Simulation summary

crystal	system	functional	remark	passivation reaction energy (negative if exothermic) exchanging atoms with H2 molecules and O2 molecules (Fermi level at mid-gap of Si0.5Ge0.5) [eV]	passivation reaction energy (negative if exothermic) from H2O (Fermi level at mid-gap of Si0.5Ge0.5) [eV]
a regular Si-Si bond with added H and OH near the interface of SiO2 on Si0.5Ge0.5(001) strained to Si	1.6 Å into the Si0.5Ge0.5 from interface 1	DFT (r2SCAN)	one site in one model; a lower structure may be missing; its depth differs with its charge; not checked against measurements	-2.83	-0.35